First-principles data

CCSD(T)//ωB97X-D3(BJ) run on gas-phase dissociative electron attachment e⁻ + InEtCl2 → InCl2 + C2H5⁻ (remark: not checked against measurements) finished: thermochemical threshold energy at 0 K = 2.76 eV
B2GP-PLYP-D3(BJ)//ωB97X-D3(BJ) run on the gas-phase ion-pair formation e⁻ + W(C2H4)(CO)4 → W(C2H4)(CO)3⁻ + CO⁺ + e⁻ (remark: not checked against measurements) finished: thermochemical threshold energy at 0 K = 14.13 eV